Calculated properties

crystal, method, remark, valence band step from the substrate to the film [eV], conduction band step from the substrate to the film [eV]
P212121 BaGeO3(001) covered by Pbam PbZrO3(011), r²SCAN+rVV10 with HSE06 band edges, -, 1.10, -0.874
P41212 TeO2(110) covered by I-42d CuGaSe2(101), r²SCAN+rVV10 with HSE06 band edges, -, 1.73, -1.03
Imma Ca3GeO(110) on Pnma SrZnO2(100), r²SCAN+rVV10 with HSE06 band edges, -, 3.63, 0.383
C2/c MgGeO3(110) on Cmce Bi2TeO6(111), r²SCAN+rVV10 with HSE06 band edges, -, -0.571, 1.05
P42/nmc ZrO2(001) covered by F-43m TiPtGe(100), r²SCAN+rVV10 with HSE06 band edges, -, 4.50, 0.314
I222 Ag2BaSnS4(010) on F-43m GaAs(111)B, r²SCAN+rVV10 with HSE06 band edges, -, 0.203, 0.217
Fm-3m Na2S(111) on Pnma Sb2S3(100), r²SCAN+rVV10 with HSE06 band edges, -, 0.111, 1.91
P42/mnm TiO2(100) covered by P42/mnm FeGa3(101), r²SCAN+rVV10 with HSE06 band edges, -, 2.34, -0.113
P-3m1 HfS2(0001) on Fm-3m SrS(100), r²SCAN+rVV10 with HSE06 band edges, -, -0.944, -2.51
P-4m2 AlInAs2(001) [zincblende (100)] covered by P4/nmm AcOBr(001), r²SCAN+rVV10 with HSE06 band edges, -, -2.79, 0.994
C2/m In2Ge2O7(010) covered by C2/c MgGeO3(110), r²SCAN+rVV10 with HSE06 band edges, -, -0.249, 0.459
R-3 ZnPdF6(01-12) covered by R-3m MgB9N(0001), r²SCAN+rVV10 with HSE06 band edges, -, 2.25, 0.703
R-3m GeSb2Te4(0001) covered by R-3 ZnGeO3(0001), r²SCAN+rVV10 with HSE06 band edges, -, -2.25, 1.99
P21/c Sr2B2O5(001) covered by R3m GeTe(11-20), r²SCAN+rVV10 with HSE06 band edges, -, 3.85, -1.62
F-43m SiGe(110) covered by R-3m Bi2Te3(0001), r²SCAN+rVV10 with HSE06 band edges, -, 0.00310, -0.743
Cmc21 Rb2S3(110) covered by Fm-3m MgSe(100), r²SCAN+rVV10 with HSE06 band edges, -, -0.104, 0.0374
I41/a ZrGeO4(001) on Pnma BaCl2(100), r²SCAN+rVV10 with HSE06 band edges, -, -0.580, -1.01
P-3m1 SnS2(0001) covered by R-3m RbSmO2(0001), r²SCAN+rVV10 with HSE06 band edges, 4f levels left out, 1.21, 3.81
I4/mmm K2MgH4(001) on P-4m2 InGaAs2(100) [zincblende (110)], r²SCAN+rVV10 with HSE06 band edges, -, -2.15, 1.90
Pnma Sb2Se3(100) covered by F-43m AlP(100), r²SCAN+rVV10 with HSE06 band edges, -, -0.0385, 0.886
Pnma Cs2S(001) covered by Fm-3m BaS(100), r²SCAN+rVV10 with HSE06 band edges, -, -0.347, -0.500
Fm-3m CeO2(111) covered by Cmcm DyCl3(021), r²SCAN+rVV10 with HSE06 band edges, 4f levels left out, 0.0491, 1.36
I-42d CuInSe2(101) covered by P4/mmm K2PdCl4(100), r²SCAN+rVV10 with HSE06 band edges, -, -0.617, 1.69
Fd-3m Si(100) covered by I-4 ZnAl2Te4(100), r²SCAN+rVV10 with HSE06 band edges, -, -0.284, 0.796
P42/mnm SnO2(100) covered by R-3m TlBiTe2(10-14), r²SCAN+rVV10 with HSE06 band edges, -, 2.73, 0.0773
"Fm-3m Li2Te(110) on P42/mnm SnO2(110), fit 4", r²SCAN+rVV10 with HSE06 band edges, -, 2.43, 2.50
"Fm-3m RbCl(100) covered by F-43m ZnS(100), lattice match 2", r²SCAN+rVV10 with HSE06 band edges, -, 2.27, -0.615
Im-3 IrAs3(110) covered by F-43m GaSb(110), r²SCAN+rVV10 with HSE06 band edges, -, -0.359, -0.473
Cmc21 Cs2S3(010) covered by P2/c InNbO4(110), r²SCAN+rVV10 with HSE06 band edges, -, -3.36, -0.903
P63/mmc WSe2(0001) covered by Fm-3m Li2Se(111), r²SCAN+rVV10 with HSE06 band edges, -, -0.139, 2.12
R-3m Ba2NF(10-14) on P-4m2 InGaAs2(100) [zincblende (110)], r²SCAN+rVV10 with HSE06 band edges, -, -0.534, 0.746
P31c Si3N4(10-10) covered by Pnma YScO3(001), r²SCAN+rVV10 with HSE06 band edges, -, -1.88, -1.72